DFT-r2SCAN run on Na2Tl3RuO6 in C2/m finished: Curie temperature = 296 K, mean field temperature = 381 K, Curie Weiss temperature = 381 K, spin wave stiffness = 1190 meV Å², exchange stiffness = 3.6 pJ/m